Calculated properties

bare Cu(111), ordered monolayer of the alcohol C8H18O (R-OH → RO* + ½ H2, R = octyl) by rev-vdW-DF2 (remark: not checked against measurements; a small difference, which magnifies errors) → ΔE per added molecule (3.64 → 4.55 molecules/nm², ΔE < 0 favorable) -0.5 eV, ΔE per added molecule (4.55 → 5.21 molecules/nm², ΔE < 0 favorable) -0.5 eV